{"compound": "NbSiC2", "space_group": "P6_3mc", "method": "PBE", "mean atomic volume [A^3/atom]": 12.4}
{"compound": "sodium orthophosphate", "space_group": "I-42m", "system": "on the lattice of Na3VO4", "method": "LDA", "remark": "doubtful", "directionally averaged hole effective mass (harmonic mean) [m₀]": 5.284}
{"compound": "CdZn2SeTe2", "space_group": "Cm", "system": "+2.4% biaxial strain in the (010) plane", "method": "Stillinger-Weber (force field)", "mean atomic volume [A^3/atom]": 28.8}
{"compound": "Bi2FeAlO6", "space_group": "R3", "method": "revTPSS", "net spin moment [μB per atom]": 0.50}
{"compound": "ordered Mg0.375Hg0.625O", "space_group": "Pm", "method": "PBE", "mean atomic volume [A^3/atom]": 15.7}
{"compound": "rock-salt YSe", "space_group": "Fm-3m", "system": "+2.4% biaxial strain in the (001) plane, other dimensions held", "method": "r2SCAN", "lowest optical phonon frequency at Γ (imaginary shown as negative) [1/cm]": 177.3}
{"compound": "VCoSi", "space_group": "P-62m", "system": "on the lattice of TiCoSi", "method": "LDA", "near-Fermi-level density of states (DOS, window half-width ≈ 0.2 eV) [states/eV per atom]": 1.242, "degree of spin polarisation around EF [%]": 14.70, "maximum spin magnetic moment on a single atom [Bohr magnetons]": 0.312}
{"compound": "BaPbTeSe", "space_group": "R3m", "system": "+1% uniaxial strain along [0001]", "method": "RPBE", "strain energy per atom [meV per atom]": 0.372, "σ (uniaxial, tension positive) [GPa]": 0.335}